Formula & Symmetry & Theory & Volume per atom [A^3/atom] \\
\hline
CoNi$_{5}$Pd$_{2}$ & Cmmm & EAM (force field) & 12.1 \\